First-principles data

Formula & Space group & System & Method & Result \\
\hline
Ga3InGe2S2 & P222_1 & (110) surface & r2SCAN & E_surf 0.60 J m-2 \\
CoAc2O4 & I4/mmm & - & r2SCAN & compression modulus 125 GPa \\
NiSrP2O7 & P2_1/c & (100) surface & r2SCAN+U & H2O adsorption energy at a metal or metalloid cation site -0.98 eV; CO adsorption energy at a metal or metalloid cation site -0.54 eV; CO adsorption energy minus H2O adsorption energy on a metal/metalloid cation 0.44 eV \\
Ta3AsS6 & P6_3/mcm & - & PBEsol & compression modulus 69 GPa \\